{"formula": "Ga₄Ti₂Tb", "sg": "No. 139", "xc": "PBEsol", "remark": "4f moments left out", "magnetic moment [μB/atom]": 0.00}
{"formula": "V₂HfO₆", "sg": "No. 12", "xc": "r2SCANh", "remark": "the magnetic order is undecided", "magnetic moment [μB/atom]": 0.00}